Simulation summary

HSE06 run on tetragonal Rb2KNbOF5 (No. 107) finished: largest sphere-integrated Nb moment magnitude = 0.39 μB
r2SCAN run on tetragonal Ce2Cu2O2TeSe (No. 99) finished: avg. Bader charge (Ce) = 2.00 e, avg. Bader charge (Cu) = 0.29 e, avg. Bader charge (O) = -1.33 e, avg. Bader charge (Te) = -0.89 e, avg. Bader charge (Se) = -1.02 e
r2SCAN run on tetragonal NbPd5Zn (No. 123) finished: avg. Bader charge (Nb) = 1.55 e, avg. Bader charge (Pd) = -0.39 e, avg. Bader charge (Zn) = 0.41 e
r2SCAN run on hexagonal ordered Zr0.5Ti0.5Pt3 (No. 194) finished: optical reflectivity R at 450 nm = 62 %, optical reflectivity R at 550 nm = 60 %, optical reflectivity R at 633 nm = 58 %, optical reflectivity R at 650 nm = 57 %
r2SCAN+rVV10 run on triclinic PbC12N4H10Cl2 (No. 2) finished: Pb-site V_zz = -1.33 ×10²¹ V/m², Pb-site field-gradient asymmetry parameter = 0.97, Cl-site V_zz = -3.98 ×10²¹ V/m², Cl-site field-gradient asymmetry parameter = 0.24, magnitude of C_Q(Cl) = 7.86 MHz, highest Cl NQR frequency = 3.97 MHz
r2SCAN run on tetragonal Ba2Zn3SnGe4 (No. 115) finished: modulus of elasticity in shear = 26.9 GPa, tensile modulus = 69.6 GPa, Poisson's ratio = 0.29, crystal density = 6.29 g/cm3, bulk modulus (K) = 55.6 GPa, Ranganathan–Ostoja-Starzewski anisotropy index = 2.1
r2SCAN run on monoclinic KTlAgF6 (No. 5) finished: mean local plus induced spin moment per Ag atom = 1 μB
r2SCAN+rVV10 run on monoclinic C24H10N2Na2O18Zn4 (No. 12) finished: calculated band gap E_g = 3.33 eV
r2SCAN run on monoclinic TiPdAu6 (No. 12) finished: magnetization = 0.040 T, Fermi-level spin polarization = 7 %
r2SCAN run on cubic LaYMg4 (No. 216) finished: real part of the dielectric function at 633 nm = -6.0, ε_2 at 633 nm = 16
r2SCAN run on NaLi2PSe4 (I-42m) finished: calculated band gap E_g = 1.79 eV
r2SCAN run on tetragonal BaMgAu2Al (No. 119) finished: real part of the dielectric function at 633 nm = -14, ε_2 at 633 nm = 16
r2SCAN run on cubic ScZrF6 (No. 225) finished: CIELAB lightness = 2, a* value = 3, color parameter b* = -12, C* = 12
r2SCAN+rVV10 run on triclinic C14H11N5 (No. 2) finished: bulk modulus B = 14 GPa
r2SCAN run on orthorhombic Ca2Ni2Ga (No. 71) finished: modulus of elasticity in shear = 31.4 GPa, tensile modulus = 80.1 GPa, Poisson's ratio = 0.28, crystal density = 4.60 g/cm3, bulk modulus (K) = 57.8 GPa, Ranganathan–Ostoja-Starzewski anisotropy index = 0.45
r2SCAN run on monoclinic ordered Zr0.5Ti0.5RhSb (No. 6) finished: V/N = 19.9 Å^3/atom